Calculated properties

Formula & Symmetry & System & Functional & Remark & Result \\
\hline
Ca$_{3}$MnO$_{4}$ & C2/m, No. 12 & (010)-plane biaxial strain: -0.5% & rigid-ion Morse (force field) & - & ΔE vs. the undeformed cell 0.462 meV/atom; half-trace of the in-plane stress tensor (compression negative) -1.134 GPa \\
MgGeO$_{3}$ & C2/m, No. 12 & ε_[100] = +0.75%, uniaxial & PET-MAD-S 1.6 (machine-learned potential) & - & ΔE vs. the undeformed cell 0.275 meV/atom; σ (uniaxial, tension positive) 1.066 GPa \\
ordered Sn$_{0.5}$Ge$_{0.5}$ & Pmm2, No. 25 & -3% strain along the [010] axis, no transverse cell relaxation & GFN1-xTB (tight binding) & - & ΔE vs. the undeformed cell 7.575 meV/atom; σ (uniaxial, tension positive) -2.931 GPa \\
TlSe & P6$_{3}$/mmc, No. 194 & (0001)-plane biaxial strain: +0.5% & PET-OMAD-S (machine-learned potential) & - & ΔE vs. the undeformed cell 0.323 meV/atom; half-trace of the in-plane stress tensor (compression negative) 0.318 GPa \\
zinc-blende AlAs & F$\bar{4}$3m, No. 216 & (110)-plane biaxial strain: -4.5% & LDA & - & ΔE vs. the undeformed cell 44.89 meV/atom; half-trace of the in-plane stress tensor (compression negative) -7.269 GPa \\
IrNiGe$_{2}$ & Pmn2$_{1}$, No. 31 & (001)-plane biaxial strain: +2% & PET-OMAD-S (machine-learned potential) & - & ΔE vs. the undeformed cell 7.585 meV/atom; half-trace of the in-plane stress tensor (compression negative) 4.128 GPa \\
AuInSn3 & Cc & -0.5% biaxial strain in the (100) plane & PBE & doubtful & ΔE vs. the undeformed cell 0.282 meV/atom \\
RbZn4As3 & P4/mmm & +1.5% biaxial strain in the (001) plane & LDA & - & ΔE vs. the undeformed cell 2.387 meV/atom; half-trace of the in-plane stress tensor (compression negative) 1.349 GPa \\
In$_{2}$GaAlO$_{6}$ & P$\bar{6}$m2, No. 187 & (0001)-plane biaxial strain: +1% & MACE-MPA-0 (machine-learned potential) & - & ΔE vs. the undeformed cell 2.047 meV/atom; half-trace of the in-plane stress tensor (compression negative) 2.769 GPa \\
zinc-blende AlP & F-43m & -4.5% uniaxial strain along [110], other dimensions held & GFN1-xTB (tight binding) & - & ΔE vs. the undeformed cell 19.05 meV/atom; σ (uniaxial, tension positive) -6.612 GPa \\
ordered RuGe$_{0.5}$Si$_{0.5}$ & P2$_{1}$, No. 4 & ε_[010] = +1.5%, uniaxial & r²SCAN & - & ΔE vs. the undeformed cell 1.644 meV/atom; σ (uniaxial, tension positive) 2.506 GPa \\
hexagonal-diamond Ge & - & [1$\bar{1}$00], [0001] shear strain component = +4.5% & r²SCAN & - & ΔE vs. the undeformed cell 6.424 meV/atom; shearing stress (τ) 1.973 GPa \\
CuO & P4$_{2}$/mmc, No. 131 & (001)-plane biaxial strain: -4.5% & CHGNet 0.3.0 (machine-learned potential) & - & ΔE vs. the undeformed cell 18.55 meV/atom; half-trace of the in-plane stress tensor (compression negative) -6.158 GPa \\
Pt$_{3}$IrSi$_{4}$ & Pm, No. 6 & (001)-plane biaxial strain: +3% & MACE-MPA-0 (machine-learned potential) & - & ΔE vs. the undeformed cell 21.57 meV/atom; half-trace of the in-plane stress tensor (compression negative) 7.072 GPa \\
baddeleyite-type TaNO & - & (001)-plane biaxial strain: -3% & PET-MAD-S 1.6 (machine-learned potential) & - & ΔE vs. the undeformed cell 36.62 meV/atom; half-trace of the in-plane stress tensor (compression negative) -18.88 GPa \\
Ti$_{2}$Ru$_{4}$PtAl$_{3}$ & R3m, No. 160 & ε_[0001] = -3%, uniaxial & PET-OMat-S (machine-learned potential) & - & ΔE vs. the undeformed cell 11.40 meV/atom; σ (uniaxial, tension positive) -8.895 GPa \\
Bi3SbSe3Te3 & R3m & +1.5% shear strain between [11-20] and [1-100] & PET-MAD-S 1.6+D3(BJ) (machine-learned potential) & - & ΔE vs. the undeformed cell 0.520 meV/atom; shearing stress (τ) 0.355 GPa \\
anti-La2O3-type Mg$_{3}$Sb$_{2}$ & - & (10$\bar{1}$0)-plane biaxial strain: -2% & SevenNet-0+D3(BJ) (machine-learned potential) & - & ΔE vs. the undeformed cell 3.730 meV/atom; half-trace of the in-plane stress tensor (compression negative) -1.213 GPa \\
B$_{2}$NP & R3m, No. 160 & (0001)-plane biaxial strain: -0.8% & LDA & - & ΔE vs. the undeformed cell 1.965 meV/atom; half-trace of the in-plane stress tensor (compression negative) -4.382 GPa \\
Nb$_{3}$TiO$_{8}$ & C2/m, No. 12 & (001)-plane biaxial strain: -1.5% & MACE-MPA-0 (machine-learned potential) & - & ΔE vs. the undeformed cell 3.823 meV/atom; half-trace of the in-plane stress tensor (compression negative) -3.424 GPa \\
Bi$_{2}$Sb$_{2}$Se$_{3}$Te$_{3}$ & Cm, No. 8 & [001], [010] shear strain component = +2.25% & PBE+D3(BJ) & - & ΔE vs. the undeformed cell 1.348 meV/atom; shearing stress (τ) 0.631 GPa \\
ordered Mg$_{0.6}$Zn$_{0.4}$O & R$\bar{3}$m, No. 166 & ε_[0001] = +1.5%, uniaxial & MACE-MPA-0+D3(BJ) (machine-learned potential) & - & ΔE vs. the undeformed cell 1.832 meV/atom; σ (uniaxial, tension positive) 4.122 GPa \\
ordered In$_{0.75}$Ga$_{0.25}$N & Pm, No. 6 & (001)-plane biaxial strain: +2% & PBE & - & ΔE vs. the undeformed cell 8.320 meV/atom; half-trace of the in-plane stress tensor (compression negative) 4.403 GPa \\
delafossite CuTaN$_{2}$ & - & (0001)-plane biaxial strain: -1.2% & MACE-MPA-0 (machine-learned potential) & - & ΔE vs. the undeformed cell 5.072 meV/atom; half-trace of the in-plane stress tensor (compression negative) -5.378 GPa \\
AlCl3 (aluminum trichloride) & - & 2D form, isotropic in-plane strain of +1% & r²SCAN & - & ΔE vs. the undeformed cell 1.026 meV/atom; average in-plane stress σ$_{2D}$ (+ tensile, − compressive) 0.582 N/m \\
β-Cu2HgI4 & I-42m & +1.2% biaxial strain in the (100) plane & MACE-MPA-0 (machine-learned potential) & - & ΔE vs. the undeformed cell 0.599 meV/atom; half-trace of the in-plane stress tensor (compression negative) 0.224 GPa \\
ordered AlP$_{0.5}$As$_{0.5}$ & P$\bar{4}$m2, No. 115 & [001], [110] shear strain component = +3% & GFN1-xTB (tight binding) & - & ΔE vs. the undeformed cell 2.567 meV/atom; shearing stress (τ) 1.277 GPa \\
Co$_{2}$NiSi$_{6}$ & I4/mmm, No. 139 & +2% strain along the [110] axis, no transverse cell relaxation & PET-OMAD-S (machine-learned potential) & - & ΔE vs. the undeformed cell 4.084 meV/atom; σ (uniaxial, tension positive) 4.943 GPa \\
Hf$_{2}$ZrSe$_{4}$Te$_{2}$ & C2/m, No. 12 & (100)-plane biaxial strain: +3% & PBE+D3(BJ) & - & ΔE vs. the undeformed cell 9.772 meV/atom; half-trace of the in-plane stress tensor (compression negative) 1.975 GPa \\
In5GaSe6 & - & sheet, +2% biaxial strain in its plane & PBEsol & - & ΔE vs. the undeformed cell 5.130 meV/atom; average in-plane stress σ$_{2D}$ (+ tensile, − compressive) 1.367 N/m \\
Ba$_{2}$SrTi$_{3}$O$_{9}$ & Pmm2, No. 25 & ε_[010] = +1%, uniaxial & PBE & - & ΔE vs. the undeformed cell 0.761 meV/atom; σ (uniaxial, tension positive) 1.903 GPa \\
Cu$_{2}$InGaO$_{4}$ & P2/m, No. 10 & ε_[100] = -3%, uniaxial & PET-MAD-S 1.6 (machine-learned potential) & - & ΔE vs. the undeformed cell 6.030 meV/atom; σ (uniaxial, tension positive) -5.260 GPa \\